Calculations on Ga2Te3 (Cc) with r2SCAN (remark: the doped crystal may be unstable) yield an electron-phonon coupling λ with 0.1 holes per atom in r2SCAN of 0.60, a logarithmic mean energy of the phonons that couple with 0.1 holes per atom in r2SCAN of 4.5 meV, a superconducting temperature by anisotropic theory with 0.1 holes per atom in r2SCAN of 1.2 K and a superconducting temperature with 0.1 holes per atom in r2SCAN of 1.0 K.

With r2SCAN+rVV10, we obtain for the (211) surface of ZnSnSb2 (I-42d) a surface energy of 0.67 J/m².

With r2SCAN, we obtain for AgZnInTe3 (Cm) a volume of 32.2 Å³ per atom.

With r2SCAN, we obtain for Li2CdTiO4 (I-42m) a formation energy of -2.40 eV per atom.

With r2SCAN, we obtain for B6P (R-3m) a formation energy of -0.33 eV per atom. When it is measured, the formation enthalpy is -129.7 kJ/mol (298 K, from white phosphorus; uncertainty up to 25 kcal/mol; assumed Debye temperature used, vapour equilibrium).

With r2SCAN+rVV10, we obtain for the (001) surface of SnSiTe2 (Pm) (remark: may be polar) a surface energy of 0.35 J/m².

Calculations on the (001) surface of Li3Sn4Se8 (C2/m) with r2SCAN+rVV10 yield a surface energy of 0.39 J/m².

With perturbation theory (r2SCAN), we obtain for Bi4Te3Se3 (R3m) an electronic permittivity, as AMSET was given it of 19.1.